formula, symmetry, system, theory, result
GdY3Cu2O8, "Amm2, orthorhombic", "+2% [010] uniaxial strain, lateral dimensions fixed", DFT (r2SCAN), calculated E_gap 0.3 eV
Co2Al3, "I4/mmm, tetragonal", at 3 GPa, PBEsol+SOC, density of states within about 0.2 eV of the Fermi energy 0.469 states/eV per atom; highest spin magnetic moment among all atomic sites 0.537 μB; maximum absolute m_orb over all atomic sites 0.024 μB